{"formula": "WRu2Co", "sg": "R-3m", "case": "on the lattice of WMo2Co", "xc": "DFT (r2SCAN)", "electronic density of states near the Fermi level (within about 0.2 eV) [states/eV per atom]": 0.921, "Fermi velocity averaged over the Fermi surface [10⁵ m/s]": 4.117, "spin polarization around the Fermi energy [%]": -30.57, "largest atomic spin magnetic moment [μB]": 2.106}